{"formula": "Ca2PdAuAl4", "sg": "Amm2", "case": "(001) surface, ending in Ca over 2 Al and Au", "xc": "r2SCAN", "vacuum work function [eV]": 2.62}
{"formula": "C16H20Mo6N6NiO22", "sg": "P-1", "xc": "r2SCAN+rVV10", "single-layer total magnetization [μB per formula unit]": 2, "single-layer thickness (outermost atoms, center to center) [Å]": 11.65, "interlayer spacing in the crystal [Å]": 9.41, "shortest interlayer contact [Å]": 1.95}
{"formula": "tetragonal La2Au4Ga3Al", "sg": "P-4m2", "case": "aluminum–gallium anti-site defect pair, charge: 0", "xc": "r2SCAN", "site-exchange energy for two neighboring atoms [eV]": -0.07}
{"formula": "monoclinic CaTi2F10(10-2)", "sg": "C2", "case": "F termination above F and CaTi2F6, from the bulk band edges", "xc": "r2SCAN", "ionization energy [eV]": 10.14}
{"formula": "Zn2SeS", "sg": "P3m1", "case": "S vacancy, in the growth that favours it most", "xc": "r2SCAN with HSE06 band edges", "defect formation energy at mid-gap [eV]": 2.09}
{"formula": "Y3CuGeS7", "sg": "P63", "case": "Y on Ge's site, in the growth that favours it most", "xc": "r2SCAN with HSE06 band edges", "remark": "further charges may be stable", "energy of formation for net charge +1 with the electron chemical potential at the VBM [eV]": 3.67, "energy of formation for net charge 0 with the electron chemical potential at the VBM [eV]": 2.94, "energy of formation for net charge -1 with the electron chemical potential at the VBM [eV]": 3.33}
{"formula": "wolframite-type GaTaO4", "case": "H at an interstitial site", "xc": "DD-RSH-CAM", "remark": "further charges may be stable", "PL band width W(300 K) for hole capture by the 0 state [eV]": 0.76}
{"formula": "NiZn4", "sg": "I4/m", "case": "(101) surface, ending in Zn over Zn and Ni", "xc": "r2SCAN", "directionally averaged tensile surface stress [N/m]": 1.9}
{"formula": "orthorhombic HgCdTe2(010)", "sg": "Pmn21", "case": "HgTe termination above HgTe, from the bulk band edges", "xc": "HSE06", "ionization energy [eV]": 5.42}
{"formula": "argyrodite (Ag8GeS6)", "case": "S-on-Ge antisite, at the chemical potential limit most favorable to the defect", "xc": "r2SCAN with HSE06 band edges", "remark": "further charges may be stable", "defect formation energy at mid-gap [eV]": 1.57}
{"formula": "La2MgTiO6", "sg": "P21/c", "case": "Ti vacancy", "xc": "r2SCAN with HSE06 band edges", "remark": "further charges may be stable", "luminescence band width at 300 K for capture of an electron by the defect with charge -3 [eV]": 0.59}
{"formula": "L12 Fe3Ge(111)", "case": "Fe3Ge termination above Fe3Ge", "xc": "r2SCAN", "Δz of surface Ge (positive away from the slab center) [Å]": 0.23, "Δz of surface Fe (positive away from the slab center) [Å]": -0.07}
{"formula": "cubic HfMo2(311)", "sg": "Fd-3m", "case": "half a plane of Mo termination above Hf", "xc": "r2SCAN", "directionally averaged tensile surface stress [N/m]": 2.8}
{"formula": "PbTi2O6", "sg": "C2/m", "case": "Pb on Ti's site, in equilibrium with the phases into which the crystal would decompose", "xc": "r2SCAN with HSE06 band edges", "energy of formation for net charge 0 with the electron chemical potential at the VBM [eV]": 1.03}
{"formula": "Y0.5Sc0.5VO4", "sg": "I41/a", "case": "chemically disordered alloy", "xc": "r2SCAN", "mixing enthalpy [meV atom⁻¹]": 9.6, "Ω (regular solution model) [eV per shared site]": 0.232, "density ρ [g/cm3]": 4.53, "excess volume relative to Vegard's law [%]": 0.1}
{"formula": "NbO2", "sg": "P21/c", "case": "(010) surface, ending in O over O and Nb, from the bulk band edges", "xc": "r2SCAN", "electron affinity χ [eV]": 4.67}
{"formula": "(NH4)2VOF4", "sg": "Pna21", "case": "(010) surface, ending in H over H (out of NH2), NH (out of NH2) and F", "xc": "r2SCAN+U+rVV10", "calculated energy gap at the surface [eV]": 2.27}
{"formula": "SrSc2O4", "sg": "Pnma", "case": "interstitial Sc", "xc": "r2SCAN with HSE06 band edges", "transition level ε(+3/+2) measured from the VBM [eV]": 3.70, "transition level ε(+3/+2) measured down from the CBM [eV]": 1.45, "transition level ε(+2/+1) measured from the VBM [eV]": 4.59, "transition level ε(+2/+1) measured down from the CBM [eV]": 0.56, "transition level ε(+1/0) measured from the VBM [eV]": 4.68, "donor ionization energy (+1/0) [eV]": 0.48}
{"formula": "4H-SiC", "sg": "P63mc", "case": "B on C's site next to interstitial F", "xc": "HSE06", "remark": "B_C–F_i(+4) may not be converged", "binding energy of the complex for Fermi level at the valence band maximum (isolated defects minus complex) [eV]": 2.77}
{"formula": "alpha-SnO", "sg": "P4/nmm", "case": "vacancy of O next to a vacancy of Sn", "xc": "r2SCAN", "binding energy of the complex for v_O^{+2} + v_Sn^{-2} -> (v_O-v_Sn)^{0} (isolated defects minus complex) [eV]": 1.43}
{"formula": "Ag2InBS4", "sg": "I-4", "case": "(102) surface, ending in S over Ag2InBS2, from the bulk band edges", "xc": "HSE06", "electron affinity χ [eV]": 4.19}
{"formula": "tetragonal HfZrO4", "sg": "P-4m2", "case": "neutral missing O atom, 2g site at (0, 0.5, 0.7), under O-rich conditions", "xc": "r2SCAN", "energy of formation [eV]": 6.21}
{"formula": "TbIr2Si2", "sg": "I4/mmm", "case": "(001) surface, ending in half a plane of Tb over Si", "xc": "r2SCAN", "Δz of surface Tb (positive away from the slab center) [Å]": -0.35}
{"formula": "orthorhombic Co2Ni(110)", "sg": "Cmcm", "case": "CoNi termination above 2 Co", "xc": "r2SCAN", "surface energy γ [J/m²]": 2.70}
{"formula": "orthorhombic P2O5", "sg": "Fdd2", "xc": "r2SCAN", "heat of formation [eV per atom]": -2.11, "experiment": "formation enthalpy = -3096 kJ/mol for P4O10 (orthorhombic, 298 K)"}
{"formula": "monoclinic KCeSiS4(010)", "sg": "P21/m", "case": "half a plane of S termination above KCeSiS2", "xc": "r2SCAN+rVV10", "Δz of surface S (positive away from the slab center) [Å]": -0.09}
{"formula": "monoclinic Ge3SeS2", "sg": "P21/m", "case": "Ge-site Ga, Wyckoff 2e, x = 0.34, y = 0.25, z = 0.83", "xc": "r2SCAN+rVV10 with HSE06 band edges", "acceptor ionization energy (0/-1) [eV]": 0.03, "transition level ε(0/-1) measured down from the CBM [eV]": 0.87}
{"formula": "Cu2InAlSe4", "sg": "I-42m", "case": "Si on Al's site", "xc": "HSE06", "transition level ε(+1/0) measured from the VBM [eV]": 1.16, "donor ionization energy (+1/0) [eV]": 0.01}
{"formula": "perovskite CrPuO3", "xc": "r2SCAN+U", "net spin moment [μ_B/atom]": 1.00}
{"formula": "NaTcCl4", "sg": "P-1", "xc": "r2SCAN+rVV10", "net spin moment [μ_B/atom]": 0.00}
{"formula": "tetragonal BaMgO2", "sg": "P4/nmm", "case": "Mg interstitial", "xc": "HSE06", "remark": "further charges may be stable", "transition level ε(+2/+1) measured from the VBM [eV]": 4.12, "transition level ε(+2/+1) measured down from the CBM [eV]": 0.07, "transition level ε(+1/0) measured from the VBM [eV]": 4.17, "donor ionization energy (+1/0) [eV]": 0.02}
{"formula": "monoclinic Sr(SH)Cl", "sg": "C2/m", "xc": "r2SCAN+rVV10", "formation energy relative to the convex hull [meV atom⁻¹]": 72, "cohesive energy [eV per atom]": 3.89, "density ρ [g/cm3]": 2.53}